tetragonal BeSb2Sn (I-42d) by r²SCAN+rVV10 -> highest principal lattice thermal conductivity (LTC) at 300 K from an r2SCAN phonon BTE calculation 20.97 W/(m·K)
cubic BeMg3Te4 (P-43m), temperature: 300 by r²SCAN+rVV10 -> highest principal lattice thermal conductivity (LTC) at 300 K from an r2SCAN phonon BTE calculation 13.45 W/(m·K), κL (avg., isotopically pure, 300 K, r2SCAN-BTE) 14.52 W/(m·K), relative weight of four-phonon processes in the scattering of heat-conducting phonons at 300 K (r2SCAN Boltzmann transport) 17.8 %, cutoff MFP giving half of the total lattice thermal conductivity at 300 K by the BTE with the r2SCAN meta-GGA 111.3 nm, κ_lat along the a axis at 300 K from the phonon Boltzmann equation in r2SCAN 13.45 W/(m·K), κph(300 K) parallel to b from the Peierls–Boltzmann equation at the r²SCAN level 13.45 W/(m·K)
orthorhombic CuS3TlZr (Cmcm), temperature: 300 by r²SCAN -> highest principal lattice thermal conductivity (LTC) at 300 K from an r2SCAN phonon BTE calculation 2.57 W/(m·K), κL (avg., isotopically pure, 300 K, r2SCAN-BTE) 1.69 W/(m·K), relative weight of four-phonon processes in the scattering of heat-conducting phonons at 300 K (r2SCAN Boltzmann transport) 19.0 %, cutoff MFP giving half of the total lattice thermal conductivity at 300 K by the BTE with the r2SCAN meta-GGA 5.3 nm, κ_lat along the a axis at 300 K from the phonon Boltzmann equation in r2SCAN 2.57 W/(m·K), κph(300 K) parallel to b from the Peierls–Boltzmann equation at the r²SCAN level 0.47 W/(m·K)
Al2SeO6 (P-31m), temperature: 300 by r²SCAN -> highest principal lattice thermal conductivity (LTC) at 300 K from an r2SCAN phonon BTE calculation 43.01 W/(m·K), κL (avg., isotopically pure, 300 K, r2SCAN-BTE) 35.98 W/(m·K), relative weight of four-phonon processes in the scattering of heat-conducting phonons at 300 K (r2SCAN Boltzmann transport) 2.1 %, cutoff MFP giving half of the total lattice thermal conductivity at 300 K by the BTE with the r2SCAN meta-GGA 46.5 nm, κ_lat along the a axis at 300 K from the phonon Boltzmann equation in r2SCAN 31.25 W/(m·K), κph(300 K) parallel to b from the Peierls–Boltzmann equation at the r²SCAN level 31.25 W/(m·K)
tetragonal GaGeLiO4 (P4122), temperature: 300 by r²SCAN -> highest principal lattice thermal conductivity (LTC) at 300 K from an r2SCAN phonon BTE calculation 13.59 W/(m·K), κL (avg., isotopically pure, 300 K, r2SCAN-BTE) 13.47 W/(m·K), relative weight of four-phonon processes in the scattering of heat-conducting phonons at 300 K (r2SCAN Boltzmann transport) 3.0 %, cutoff MFP giving half of the total lattice thermal conductivity at 300 K by the BTE with the r2SCAN meta-GGA 109.4 nm, κ_lat along the a axis at 300 K from the phonon Boltzmann equation in r2SCAN 13.14 W/(m·K), κph(300 K) parallel to b from the Peierls–Boltzmann equation at the r²SCAN level 13.14 W/(m·K)
tetragonal Al2GeMgN4 (I-42m) by r²SCAN -> highest principal lattice thermal conductivity (LTC) at 300 K from an r2SCAN phonon BTE calculation 93.58 W/(m·K)
monoclinic GeMnO4 (P21/c), temperature: 300, grain: 20 by r²SCAN (remark: without scattering by spins) -> highest principal lattice thermal conductivity (LTC) at 300 K from an r2SCAN phonon BTE calculation 47.13 W/(m·K), κL (avg., isotopically pure, 300 K, r2SCAN-BTE) 38.26 W/(m·K), κ_lat along the a axis at 300 K from the phonon Boltzmann equation in r2SCAN 46.99 W/(m·K), κph(300 K) parallel to b from the Peierls–Boltzmann equation at the r²SCAN level 31.83 W/(m·K), c-axis lattice thermal conductivity at 300 K from the Boltzmann transport equation with r2SCAN 38.11 W/(m·K)
LiMoO2 (P-1), temperature: 300 by r²SCAN -> highest principal lattice thermal conductivity (LTC) at 300 K from an r2SCAN phonon BTE calculation 7.08 W/(m·K), κL (avg., isotopically pure, 300 K, r2SCAN-BTE) 5.46 W/(m·K), relative weight of four-phonon processes in the scattering of heat-conducting phonons at 300 K (r2SCAN Boltzmann transport) 24.0 %, cutoff MFP giving half of the total lattice thermal conductivity at 300 K by the BTE with the r2SCAN meta-GGA 24.0 nm, κ_lat along the a axis at 300 K from the phonon Boltzmann equation in r2SCAN 7.05 W/(m·K), κph(300 K) parallel to b from the Peierls–Boltzmann equation at the r²SCAN level 6.11 W/(m·K)
monoclinic AgAu2CuSi2Te8Zn2 (P2) by r²SCAN -> highest principal lattice thermal conductivity (LTC) at 300 K from an r2SCAN phonon BTE calculation 0.42 W/(m·K), κL (avg., isotopically pure, 300 K, r2SCAN-BTE) 0.37 W/(m·K), relative weight of four-phonon processes in the scattering of heat-conducting phonons at 300 K (r2SCAN Boltzmann transport) 27.9 %, cutoff MFP giving half of the total lattice thermal conductivity at 300 K by the BTE with the r2SCAN meta-GGA 3.5 nm, κ_lat along the a axis at 300 K from the phonon Boltzmann equation in r2SCAN 0.42 W/(m·K), κph(300 K) parallel to b from the Peierls–Boltzmann equation at the r²SCAN level 0.31 W/(m·K)
tetragonal CdSb2 (I4122), temperature: 300 by r²SCAN+rVV10 -> highest principal lattice thermal conductivity (LTC) at 300 K from an r2SCAN phonon BTE calculation 2.52 W/(m·K), κL (avg., isotopically pure, 300 K, r2SCAN-BTE) 1.73 W/(m·K), relative weight of four-phonon processes in the scattering of heat-conducting phonons at 300 K (r2SCAN Boltzmann transport) 15.0 %, cutoff MFP giving half of the total lattice thermal conductivity at 300 K by the BTE with the r2SCAN meta-GGA 43.9 nm, κ_lat along the a axis at 300 K from the phonon Boltzmann equation in r2SCAN 1.33 W/(m·K), κph(300 K) parallel to b from the Peierls–Boltzmann equation at the r²SCAN level 1.33 W/(m·K)
monoclinic As2Cs5PSn (P21/c), temperature: 300 by r²SCAN+rVV10 -> highest principal lattice thermal conductivity (LTC) at 300 K from an r2SCAN phonon BTE calculation 0.23 W/(m·K), κL (avg., isotopically pure, 300 K, r2SCAN-BTE) 0.21 W/(m·K), relative weight of four-phonon processes in the scattering of heat-conducting phonons at 300 K (r2SCAN Boltzmann transport) 19.2 %, cutoff MFP giving half of the total lattice thermal conductivity at 300 K by the BTE with the r2SCAN meta-GGA 1.4 nm, κ_lat along the a axis at 300 K from the phonon Boltzmann equation in r2SCAN 0.19 W/(m·K), κph(300 K) parallel to b from the Peierls–Boltzmann equation at the r²SCAN level 0.22 W/(m·K)
Be4SeS3 (P-43m), temperature: 300 by r²SCAN+rVV10 -> highest principal lattice thermal conductivity (LTC) at 300 K from an r2SCAN phonon BTE calculation 73.95 W/(m·K), κL (avg., isotopically pure, 300 K, r2SCAN-BTE) 89.01 W/(m·K), relative weight of four-phonon processes in the scattering of heat-conducting phonons at 300 K (r2SCAN Boltzmann transport) 3.9 %, cutoff MFP giving half of the total lattice thermal conductivity at 300 K by the BTE with the r2SCAN meta-GGA 248.5 nm, κ_lat along the a axis at 300 K from the phonon Boltzmann equation in r2SCAN 73.95 W/(m·K), κph(300 K) parallel to b from the Peierls–Boltzmann equation at the r²SCAN level 73.95 W/(m·K)
cubic HLuO (F-43m), temperature: 300, grain: 20 by r²SCAN -> highest principal lattice thermal conductivity (LTC) at 300 K from an r2SCAN phonon BTE calculation 33.26 W/(m·K), κL (avg., isotopically pure, 300 K, r2SCAN-BTE) 33.31 W/(m·K), relative weight of four-phonon processes in the scattering of heat-conducting phonons at 300 K (r2SCAN Boltzmann transport) 8.0 %, cutoff MFP giving half of the total lattice thermal conductivity at 300 K by the BTE with the r2SCAN meta-GGA 87.6 nm, κ_lat along the a axis at 300 K from the phonon Boltzmann equation in r2SCAN 33.26 W/(m·K), κph(300 K) parallel to b from the Peierls–Boltzmann equation at the r²SCAN level 33.26 W/(m·K)
wurtzite-stannite Cu2HgSe4Si by r²SCAN -> highest principal lattice thermal conductivity (LTC) at 300 K from an r2SCAN phonon BTE calculation 1.38 W/(m·K)
behierite (BO4Ta), temperature: 300, grain: 1000 by r²SCAN -> highest principal lattice thermal conductivity (LTC) at 300 K from an r2SCAN phonon BTE calculation 51.95 W/(m·K), κL (avg., isotopically pure, 300 K, r2SCAN-BTE) 46.27 W/(m·K), relative weight of four-phonon processes in the scattering of heat-conducting phonons at 300 K (r2SCAN Boltzmann transport) 2.0 %, cutoff MFP giving half of the total lattice thermal conductivity at 300 K by the BTE with the r2SCAN meta-GGA 190.5 nm, κ_lat along the a axis at 300 K from the phonon Boltzmann equation in r2SCAN 43.19 W/(m·K), κph(300 K) parallel to b from the Peierls–Boltzmann equation at the r²SCAN level 43.19 W/(m·K)
trigonal AsAuC4Si3 (P3m1), temperature: 300 by r²SCAN -> highest principal lattice thermal conductivity (LTC) at 300 K from an r2SCAN phonon BTE calculation 149.49 W/(m·K), κL (avg., isotopically pure, 300 K, r2SCAN-BTE) 122.54 W/(m·K), relative weight of four-phonon processes in the scattering of heat-conducting phonons at 300 K (r2SCAN Boltzmann transport) 9.6 %, cutoff MFP giving half of the total lattice thermal conductivity at 300 K by the BTE with the r2SCAN meta-GGA 169.5 nm, κ_lat along the a axis at 300 K from the phonon Boltzmann equation in r2SCAN 149.49 W/(m·K), κph(300 K) parallel to b from the Peierls–Boltzmann equation at the r²SCAN level 149.49 W/(m·K)